Simulation summary

[DFT-PBE] CuO [P42/mmc], (001) in-plane biaxial strain of +1.5%: lattice constant a = 2.988 Å, lattice constant c = 5.110 Å, density = 5.790 g/cm³, mean distance to the nearest neighbour = 1.966 Å, shortest distance from O to its first shell of neighbours = 1.966 Å, longest distance from O to its first shell of neighbours = 1.966 Å; vs experimental value: unstrained CuO (tenorite, C2/c): density 6.508 g/cm³ (299 K)
[r2SCAN+D3(BJ)] NbW2MoSe8 [Pmm2], -1.5% biaxial strain in the (010) plane: lattice constant a = 3.291 Å, lattice constant b = 13.00 Å, lattice constant c = 5.701 Å, density = 8.088 g/cm³, mean distance to the nearest neighbour = 2.526 Å, shortest distance from W to its first shell of neighbours = 2.515 Å
[DFT-PBE] BeZn2 [Amm2], (100) in-plane biaxial strain of -1%: lattice constant a = 4.074 Å, lattice constant b = 2.640 Å, lattice constant c = 13.94 Å, density = 6.194 g/cm³, mean distance to the nearest neighbour = 2.518 Å, shortest distance from Zn to its first shell of neighbours = 2.498 Å
[PBE+D3(BJ)] 1T-SnSSe, (0001) in-plane biaxial strain of +1%: lattice constant a = 3.792 Å, lattice constant c = 5.844 Å, density = 5.242 g/cm³, mean distance to the nearest neighbour = 2.654 Å, shortest distance from Sn to its first shell of neighbours = 2.627 Å, longest distance from Sn to its first shell of neighbours = 2.709 Å
[rev-vdW-DF2] Mo4SSeTe6 [Pm]: lattice constant a = 5.987 Å, lattice constant b = 3.457 Å, lattice constant c = 13.72 Å, density = 7.370 g/cm³, mean distance to the nearest neighbour = 2.639 Å, β of the conventional cell = 90.01 °
[DFT-PBE] SmMn6Ge6 [P6/mmm]: lattice constant a = 5.212 Å, lattice constant c = 8.160 Å
[DFT-PBEsol] CaPbTi2O6 [Pmm2], -2.25% [010] uniaxial strain: lattice constant a = 3.746 Å, lattice constant b = 7.402 Å, lattice constant c = 4.593 Å, density = 5.724 g/cm³, mean distance to the nearest neighbour = 1.954 Å, shortest distance from O to its first shell of neighbours = 1.754 Å
[DFT-r2SCAN] YSc2N3 [P4/mmm]: lattice constant a = 3.299 Å, lattice constant c = 13.92 Å, density = 4.840 g/cm³, mean distance to the nearest neighbour = 2.267 Å
[DFT-PBEsol] SnTe2 [Fd-3m]: lattice constant a = 11.34 Å, density = 6.807 g/cm³, mean distance to the nearest neighbour = 2.979 Å
[DFT-PBE] ordered Sc0.6Ga0.4N [I4/mmm], (001) in-plane biaxial strain of -1.2%: lattice constant a = 3.103 Å, lattice constant c = 22.36 Å, density = 5.312 g/cm³, mean distance to the nearest neighbour = 2.194 Å, shortest distance from Sc to its first shell of neighbours = 2.194 Å, longest distance from Sc to its first shell of neighbours = 2.318 Å
[DFT-PBE] Ba6SrV10 [R-3m]: lattice constant a = 6.228 Å, lattice constant c = 46.24 Å
[DFT-PBE] NbMoCN [R3m]: lattice constant a = 3.136 Å, lattice constant c = 15.34 Å, density = 8.195 g/cm³, mean distance to the nearest neighbour = 2.145 Å, shortest distance from N to its first shell of neighbours = 2.212 Å, longest distance from N to its first shell of neighbours = 2.390 Å
[DFT (LDA)] LaRu2Ge2 [I4/mmm], external pressure of 8 GPa: lattice constant a = 4.183 Å, lattice constant c = 9.762 Å, density = 9.456 g/cm³, mean distance to the nearest neighbour = 2.556 Å, mean distance from the Ru site to its 4 nearest neighbours = 2.392 Å; vs experimental value: LaRu2Ge2 (CeAl2Ga2 type, I4/mmm) at ambient pressure: a = 4.288, c = 10.133 Å
[DFT-PBE] Ti2NbVSi4 [Pmmm], (001) in-plane biaxial strain of -3%: lattice constant a = 3.408 Å, lattice constant b = 4.266 Å, lattice constant c = 7.789 Å, density = 5.160 g/cm³, mean distance to the nearest neighbour = 2.566 Å, shortest distance from Si to its first shell of neighbours = 2.530 Å
[PBE+D3(BJ)] HfPtS4 [P2/m]: lattice constant a = 5.623 Å, lattice constant b = 3.596 Å, lattice constant c = 5.883 Å, density = 7.011 g/cm³, mean distance to the nearest neighbour = 2.446 Å, β of the conventional cell = 92.25 °
[DFT-PBE] Ge5SiN8 [R-3m]: lattice constant a = 5.820 Å, lattice constant c = 14.23 Å, density = 6.004 g/cm³, mean distance to the nearest neighbour = 1.926 Å
[DFT-PBEsol] Ga4Al2P5As [Pmm2]: lattice constant a = 3.879 Å, lattice constant b = 3.880 Å, lattice constant c = 16.44 Å, density = 3.775 g/cm³, mean distance to the nearest neighbour = 2.370 Å, shortest distance from Ga to its first shell of neighbours = 2.362 Å
[DFT-r2SCAN] Cd2Mg2S3Te [Pmmm], external pressure of 2 GPa: lattice constant a = 3.869 Å, lattice constant b = 5.520 Å, lattice constant c = 7.776 Å, density = 4.972 g/cm³, mean distance to the nearest neighbour = 2.681 Å, shortest distance from Cd to its first shell of neighbours = 2.619 Å
[DFT-PBE] Ag8SnSe6 [Pmn21]: lattice constant a = 8.099 Å, lattice constant b = 7.929 Å, lattice constant c = 11.23 Å, density = 6.699 g/cm³, mean distance to the nearest neighbour = 2.607 Å, shortest distance from Se to its first shell of neighbours = 2.552 Å; vs experimental value: a = 11.07 Å (β', 298 K, on the paper's own axes), density 7.12 g/cm³ (theoretical density from X-ray cell)
[DFT-PBEsol] GaAl2N3 [Cm], -1.5% biaxial strain in the (010) plane: lattice constant a = 11.31 Å, lattice constant b = 3.169 Å, lattice constant c = 7.308 Å, density = 4.347 g/cm³, mean distance to the nearest neighbour = 1.887 Å, shortest distance from Al to its first shell of neighbours = 1.874 Å
[PBE+D3(BJ)] NbWS4 [P-6m2], -1% biaxial strain in the (0001) plane: lattice constant a = 3.194 Å, lattice constant c = 12.03 Å, density = 6.326 g/cm³, mean distance to the nearest neighbour = 2.429 Å, shortest distance from W to its first shell of neighbours = 2.414 Å, longest distance from W to its first shell of neighbours = 2.414 Å
[DFT-r2SCAN] tetragonal Ta5Si3, (001) in-plane biaxial strain of -1.6%: lattice constant a = 6.425 Å, lattice constant c = 12.02 Å, density = 13.24 g/cm³, mean distance to the nearest neighbour = 2.538 Å, shortest distance from Si to its first shell of neighbours = 2.356 Å, longest distance from Si to its first shell of neighbours = 3.006 Å; vs experimental value: unstrained Ta5Si3 (I4/mcm): density 13.06 g/cm³ (X-ray); unstrained Ta5Si3 (T2, tetragonal, I4/mcm): a = 6.513 Å
[DFT-PBE] ordered Mg0.5Zn0.5O [R-3m], R-3m site ordering, fraction of unlike pairs = 25%: lattice constant a = 3.038 Å, lattice constant c = 29.72 Å, density = 5.106 g/cm³, mean distance to the nearest neighbour = 2.137 Å
[DFT-PBEsol] Hf2ZrTiO8 [Pmm2], external pressure of 4.5 GPa: lattice constant a = 3.507 Å, lattice constant b = 7.016 Å, lattice constant c = 5.091 Å, density = 8.273 g/cm³, mean distance to the nearest neighbour = 2.003 Å
[DFT-PBE] Ti3NiSi4 [Pm], -1.5% [001] uniaxial strain: lattice constant a = 4.978 Å, lattice constant b = 3.873 Å, lattice constant c = 6.018 Å, density = 4.609 g/cm³, mean distance to the nearest neighbour = 2.445 Å, shortest distance from Ti to its first shell of neighbours = 2.503 Å
[DFT-r2SCAN] Co3Ni4Cu3 [P3m1], (0001) in-plane biaxial strain of +2%: lattice constant a = 2.525 Å, lattice constant c = 20.18 Å, density = 8.979 g/cm³, mean distance to the nearest neighbour = 2.468 Å, shortest distance from Ni to its first shell of neighbours = 2.447 Å, longest distance from Ni to its first shell of neighbours = 2.526 Å
[DFT-PBEsol] MgSnH3 [Cmcm], external pressure of 2 GPa: lattice constant a = 3.818 Å, lattice constant b = 12.52 Å, lattice constant c = 4.796 Å, density = 4.231 g/cm³, mean distance to the nearest neighbour = 1.999 Å, shortest distance from Sn to its first shell of neighbours = 2.185 Å
[DFT-PBE] PtNiGeSi [Pm], external pressure of 10 GPa: lattice constant a = 5.375 Å, lattice constant b = 3.494 Å, lattice constant c = 5.860 Å, density = 10.70 g/cm³, mean distance to the nearest neighbour = 2.346 Å, shortest distance from Ge to its first shell of neighbours = 2.310 Å
[DFT-PBEsol] Sn3GeSi8 [Cm], +2% uniaxial strain along [010]: lattice constant a = 14.94 Å, lattice constant b = 4.112 Å, lattice constant c = 9.635 Å, density = 3.816 g/cm³, mean distance to the nearest neighbour = 2.426 Å, shortest distance from Sn to its first shell of neighbours = 2.547 Å
[DFT-PBE] ordered Mg0.25Cd0.75Te [P3m1]: lattice constant a = 4.661 Å, lattice constant c = 15.24 Å, density = 5.051 g/cm³, mean distance to the nearest neighbour = 2.849 Å
[DFT-PBEsol] TaWTi6C8 [P2/m], -2.25% [010] uniaxial strain: lattice constant a = 5.315 Å, lattice constant b = 2.985 Å, lattice constant c = 10.20 Å, density = 7.801 g/cm³, mean distance to the nearest neighbour = 2.138 Å, shortest distance from C to its first shell of neighbours = 2.125 Å
[PBE+U] Cs2LiMn3F12 [R-3m]: lattice constant a = 7.586 Å, lattice constant c = 17.49 Å